MoSeTe in P21/m, #11 / PBE+D3(BJ) / formation enthalpy -0.45 eV atom⁻¹
ordered CoGe0.125Si0.875 in R3, #146, Fe_Co defect (site 4 of 4), site fraction 1/16 / MACE-MPA-0+D3(BJ) (machine-learned potential) / substitutional energy -0.06 eV
TiWGe in P-62m, #189 / PET-OMat-S (machine-learned potential) / formation enthalpy -0.28 eV atom⁻¹
ordered Mg0.75Zn0.25O in Cmmm, #65, Ag_Zn defect, site fraction 1/4 / MACE-MPA-0 (machine-learned potential) / substitutional energy 3.19 eV
HfSTe in P3m1, #156, 2D sheet, 3L / DFT (LDA) / density of states N(E) averaged over approximately EF ± 0.2 eV 0.244 states/eV per atom
zinc-blende Si0.5Ge0.5(110) slab, H-capped slab of thickness 9.9 Å / DFT (PBE) / calculated direct band gap 1.114 eV
ScInO3(0001) slab in R-3, #148, film thickness 14.4 Å / DFT (PBEsol) / electron affinity 3.32 eV
C49 TiSi2(110) slab in Cmcm, #63, film thickness 10.3 Å / PET-OMat-S (machine-learned potential) / surface energy γ 1.81 J m-2